Zn(OH)(H2O)2-TeH in water, prior to attack on the bond marked by the dash by B3LYP-D4/C-PCM -> interatomic distance r(Zn-Te) for the bond to the departing group 2.582 Å